With r²SCAN, we obtain for AsMgNTh (space group P3m1) a volume of 21 Å³ per atom.
Calculations on CdKPrS4Zn (space group P3m1) with r²SCAN yield a volume of 25 Å³ per atom.
With r²SCAN, we obtain for Bi2Ca7Si2 (space group R-3m) a volume of 33 Å³ per atom.
Calculations on TlZn11 (space group I4_1/amd) with r²SCAN yield a volume of 16 Å³ per atom.
Calculations on LuCuO3 (space group Pnma) with r²SCAN+U+rVV10 yield a volume of 10 Å³ per atom.
Calculations on GaGe (space group F-43m) with r²SCAN yield a volume of 23 Å³ per atom.
With r²SCAN, we obtain for AlFe4GaTa2 (space group P4/mmm) a volume of 13 Å³ per atom.
Calculations on Cl2MoO2 (space group R32) with r²SCAN yield a volume of 25 Å³ per atom.
Calculations on HfN4TaTi2 (space group C2/m) with r²SCAN yield a volume of 10 Å³ per atom.
With r²SCAN, we obtain for ordered Ga0.25Al0.75As (space group P3m1) a volume of 23 Å³ per atom.
Calculations on Ac3Bi4Cu3 (space group I-43d) with r²SCAN yield a volume of 28 Å³ per atom.
Calculations on Mg2N2OTi (space group P-3m1) with r²SCAN yield a volume of 10 Å³ per atom.
Calculations on Rb4O (space group Pbam) with optB86b-vdW yield a volume of 50 Å³ per atom.
With r²SCAN, we obtain for S5Sc2Sn (space group Imm2) a volume of 23 Å³ per atom.
With r²SCAN+U, we obtain for Bi2MnO4 (space group P4/ncc) a volume of 16 Å³ per atom.
With r²SCAN, we obtain for AgLiLu2Mg8S12 (space group P1) a volume of 18 Å³ per atom.